Simulation summary

[rev-vdW-DF2] amorphous Si3N4 at surface coverages of 4.3 nm⁻² for NH2 and 4.3 nm⁻² for NH, band of the N-H stretch of hydrogen-bonded NH bonded to two Si (2 modes per cell), cell area 1.2 nm² (remark: such values missed their lab check in r2SCAN+rVV10; one small patch, and a learned potential made the glass): intensity-weighted band centre (harmonic) = 3318 cm⁻¹
[LAK ΔSCF on r2SCAN geometries] InGaZnO4 in a low-density amorphous state at 5.24 g/cm³, O atom (of a hydroxyl; neighbours Ga at 1.96 Å (which has 5 O), Zn at 1.98 Å (4 O); H at 0.968 Å; 0.97 Å from the defect) at interstitial H (charge -1; as a hydroxyl; nearest metals Ga at 2.4 Å, Zn at 2.5 Å, Ga at 3.1 Å, Ga at 3.6 Å and Zn at 3.6 Å) (remark: a learned potential made the glass; it may ionize in a larger cell; metals trap two of the electrons, and in HSE06 such forms are almost never as stable as charge +1; includes a lasting rearrangement of the glass; without the cell's charged background, about 0.2 eV higher per unit of positive charge): O 1s chemical shift in binding energy, referenced to the average of all O sites in the defect-free film = 1.20 eV